Simulation summary

With PET-OMat-S (machine-learned potential), we obtain for MoNbS4 (Cmmm) a mean atomic volume of 20 Å3/atom.
With DFT (PBEsol), we obtain for ordered Ge0.5Sn0.5Ta2C2 (Imm2) a mean atomic volume of 16 Å3/atom.